* montroydite (HgO) in Pnma, -1% biaxial strain in the (001) plane: rVV10 (remark: without LO-TO splitting) highest phonon wavenumber at q = 0 (without LO–TO splitting) 530 cm^-1
* ordered In0.5Ga0.5P0.25As0.75 in P3m1, +3.6% [0001] uniaxial strain: HSE06 hybrid DFT calculated energy band gap 0.28 eV